DFT results

- Si vacancy near the interface of SiO2 on the polar faces of 4H-SiC (model 4), in 4H-SiC, 3.8 Å from C-face SiO2/4H-SiC(000-1) interface 2, site coordinated by 4 C: r2SCAN (remark: one site in one model; shallow levels aren't counted; the defect moves or rebonds away from this site) favoured charge state with the Fermi energy at the 4H-SiC VBM 2 e, stable charge state for E_F at the 4H-SiC conduction band minimum -3 e